Computed values

With PBEsol, we obtain for a triangular 10-atom Ir island on the (111) surface of Ir [Fm-3m] (unreconstructed, one layer high on the crystal's own sites, 6×6 cell, bounded by A steps (square microfacets)) an energy gain upon relaxation of 1.28 eV, a mean intra-island bond length of 2.610 Å and a mean height relative to the bare terrace of 2.12 Å.